{"compound": "ordered Rb0.5Na0.5VO3", "space_group": "No. 15", "method": "r²SCAN", "mean electron mass [m_e]": 11.00}
{"compound": "BrCl5K2Tc", "space_group": "No. 107", "method": "r²SCAN+rVV10", "mean electron mass [m_e]": 2.10}